RPBE//rev-vdW-DF2 predicts that the elementary step BHF* + * → BH* + F* on Mo(111) has an Ea from the adsorbed reactant of 0.33 eV.
harmonic transition-state theory on optB88-vdW//rev-vdW-DF2 predicts that the elementary step CCCHCHCHCO* + * → CCHCHCHCC* + O* on Cu(111) (remark: the same calculation in rev-vdW-DF2 missed its lab check on barriers) has a log10 of the forward rate constant in s⁻¹ at 200 °C of -1.8, a log10 of the forward rate constant in s⁻¹ at 300 °C of 0.4, a log10 of the forward rate constant in s⁻¹ at 400 °C of 1.9 and a log10 of the reverse reaction rate per site in s⁻¹ at unit coverages and 300 °C of 5.3.
rev-vdW-DF2 gives the reaction Al(CH3CH(CH2)CH3)2(hfac)* → Al(CH3CH(CH2)CH3)2* + hfac* on Al-terminated θ-CuAl2(001) (hfac: hexafluoroacetylacetonate) (remark: DFT didn't follow the whole path) a d(Al–O) at the transition state for the bond being cleaved of 2.45 Å, an abs(ν_imag) at the TS, rigid slab of 65 cm-1, a net QTAIM charge on the adsorbate in the transition state of -2.28 e and a zero-point energy correction to the forward activation energy of -0.05 eV.
one-shot HSE06 on r²SCAN+rVV10 orbitals and geometries predicts that a free-standing (100) slab of polar orthorhombic (Pca21) Hf0.5Zr0.5O2 with 2 cation layers ([001] polar axis, layer-by-layer Hf/Zr ordering, in-plane lattice vectors relaxed, as-cut reference areas, adsorbate-free, faces assigned by as-cut polarity) (remark: not checked against measurements; the film left that phase as it relaxed, and what it became depends on the search; the k-mesh can miss a band edge) has an ionisation energy of the positively polarised face of 9.44 eV, an ionization energy of the negative polar surface of 9.44 eV, a χ (P⁺ surface) of 2.85 eV, a χ (P⁻ surface) of 2.85 eV and a calculated VBM–CBM gap (counting any surface states) of 6.58 eV.
B2GP-PLYP-D3(BJ)//ωB97X-D3(BJ) gives the gas-phase dissociative electron attachment e⁻ + NF2Br → NF2⁻ + Br (remark: not checked against measurements) a thermodynamic threshold energy at 0 K of -0.16 eV.
rev-vdW-DF2 gives the band of the Si-O stretch of O bonded to three Al and Si (mixed with the skeletal bend at Al bonded to six O; symmetric Al-O stretch of O bonded to three Al and Si; one mode per cell) at the reacting site after the step SiMe3(NMe2) → SiMe3* + NMe2* on α-Al2O3(0001) surface without adsorbates (1.4 nm² surface cell) (remark: not checked against measurements; the product may have lower forms; less sure, as it couples to atoms that were held) an absolute IR intensity A per cell (E-field perpendicular to the surface) of 110 km/mol.
binary-encounter-Bethe (BEB) theory on Hartree-Fock orbitals with an ωB97M-V threshold predicts that gaseous SnH2Cl2 (name: dichlorodihydridotin) (remark: not checked against measurements) has a position of the maximum in the electron ionisation cross-section of 66 eV.
scalar-relativistic PBE0 predicts that an isolated pair of neutral Ga and Pb atoms (lowest electronic state found, relative to the separate atoms) (remark: not checked against measurements) has a V(r = 0.8 Å) of 554.4 eV, a V(r = 0.9 Å) of 343.0 eV and a V(r = 1 Å) of 214.1 eV.
r2SCAN gives H incorporated on the O sublattice in tetragonal HfO2 a Q_Bader(H), q = +3 of 0.59 e and a Q_Bader(H), q = +1 of -0.63 e.
rev-vdW-DF2 gives a 3-layer GaSe slab with the stacking sequence AbbA BccB CaaC (stacking sequence read from the bottom up, capital letters denote anions) (remark: not checked against measurements) a ⟨φ⟩_2 − ⟨φ⟩_1 (layer averages of the electrostatic potential at the atoms, numbered from the lowest layer) of -14.2 mV and a ⟨φ⟩_3 − ⟨φ⟩_2 (layer averages of the electrostatic potential at the atoms, numbered from the lowest layer) of -34.8 mV.
r²SCAN+rVV10 predicts that trisilylamine adsorbed on W(110), with half a layer of O in threefold hollows (2×1) (molecular adsorption, coverage 0.88 nm⁻²) (remark: at best metastable, as a reacted form is lower in r2SCAN+rVV10) has a deformation energy of the substrate of 0.18 eV, a deformation energy of the adsorbate of 0.25 eV, an E_int between the deformed adsorbate and surface of -1.42 eV and a nonlocal dispersion component of E_ads of -0.61 eV.
PBE0-D3(BJ)//ωB97X-D3(BJ) gives the gas-phase formation of Ta(CH3)4Cl and Al(CH3)2Cl from Ta(CH3)3Cl2 and Al(CH3)3 via ligand exchange (remark: not checked against measurements) a ΔH of reaction at 298 K of 25.6 kJ/mol.
PBE0-D3(BJ) predicts that the gas-phase reaction HfCp(NMe2)3 + NH3 → Hf(NH2)(NMe2)3 + CpH (remark: not checked against measurements) has an enthalpy change of the reaction at 298 K of 82.6 kJ/mol and a reaction entropy at 298 K and 1 bar of 56 J/(mol K).
scalar-relativistic PBE0 predicts that the isolated neutral Kr–Lu diatomic system (collision treated classically, repulsive wall only, lowest state found, as a function of relative translational energy) (remark: not checked against measurements) has an elastic momentum-transfer cross section Qm at 100 eV of 5.12 Å², an elastic momentum-transfer cross section Qm at 300 eV of 3.17 Å², an elastic momentum-transfer cross section Qm at 1000 eV of 1.75 Å² and an elastic momentum-transfer cross section Qm at 3000 eV of 0.976 Å².
DD-PBE0 gives one added water molecule (whole or as two hydroxyls) in amorphous In-Zn oxide (In:Zn = 1:1) (at a site beside a void where it rests at charge 0 as two hydroxyls, with O bonded to Zn at 1.96 Å, In at 2.11 Å, and O bonded to In at 2.22 Å, In at 2.23 Å, In at 2.55 Å) (remark: a learned potential made the glass; not checked against measurements, and a related check on crystals missed; one site in one model) a total energy of the two-hydroxyl configuration minus that of the molecular configuration of -0.49 eV.
ωB97M-V//ωB97X-D3(BJ) predicts that the unimolecular gas-phase decomposition of the rearranged TiOI2 monocation to TiOI + I⁺ (remark: not checked against measurements; unsure, as CCSD(T) disagrees; includes a large, rough spin-orbit shift) has a dissociation energy D_0 of 3.67 eV.